DFT results

Calculations on Li₃Ti₂V₃O₁₀ [No. 12] with r2SCAN+U yield a bulk modulus K of 101 GPa.